Computed values

When interstitial N next to a vacancy of Al in Pt2Al3 (space group P-3m1) (vacancy on the 1a Al site) is calculated with LAK + defect scattering theory (remark: not checked against measurements; only metastable, as the same atoms are lower as a pair), the residual resistivity in the dilute limit (averaged over directions) is 53.8 μΩ cm per at.%.
When interstitial C next to a vacancy of Cu in CuAl2 (space group I4/mcm) is calculated with r2SCAN + defect scattering theory (remark: not checked against measurements), the residual resistivity in the dilute limit (averaged over directions) is 12.3 μΩ cm per at.%, the residual resistivity in the dilute limit (along a) is 12.3 μΩ cm per at.% and the residual resistivity in the dilute limit (along c) is 12.4 μΩ cm per at.%.
When O at a vacancy of Pd near Pd on Al's site in Pd₂Al₃ (space group P3̄m1, No. 164) (replacing one 1a Al atom) is calculated with r2SCAN + defect scattering theory (remark: not checked against measurements; less reliable, as a host atom has left its site; probably only metastable against splitting into two defects), the residual resistivity in the dilute limit (averaged over directions) is 37.1 μΩ cm per at.%, the residual resistivity in the dilute limit (along a) is 30.4 μΩ cm per at.% and the residual resistivity in the dilute limit (along c) is 50.6 μΩ cm per at.%.
We ran RPBE + defect scattering theory on Ge on Si's site near Si on Ni's site in nickel disilicide (space group Fm3̄m, No. 225) (remark: not checked against measurements; the real crystal may never be dilute in its defects) and found that its residual resistivity in the dilute limit is 14.7 μΩ cm per at.%.